## chalcopyrite copper indium ditelluride
r²SCAN+rVV10 results
lattice thermal conductivity along the most conductive direction at 300 K (BTE, r2SCAN): 8.20 W m-1 K-1

## NaNi₂IO₆ (R3̄, #148), temperature: 300
Boltzmann equation in r²SCAN+U results
r2SCAN+U average phonon linewidth-to-frequency ratio at 300 K: 1.7 %
wave-like tunneling fraction of the lattice thermal conductivity at 300 K from the Boltzmann transport equation with r2SCAN+U: 2.59 %

## AgOF (110) (P1̄, #2)
DFT-r2SCAN results
surface energy: 0.3 J m-2

## cotunnite-type titanium(IV) oxide (Pnma, #62)
DFT-r2SCAN results
theoretical energy gap: 2.2 eV
experiment: TiO2 (tetragonal): band gap 3.1 eV